- LaLuAl₂O₆ [R32], -2.4% biaxial strain in the (0001) plane: rSCAN (remark: doubtful) hole mass (harmonic mean over directions) 1.476 m_e
- Ga₂TeSe [P3m1]: MACE-MPA-0+D3(BJ) (machine-learned potential) (remark: without LO-TO splitting) top optical phonon 265 cm-1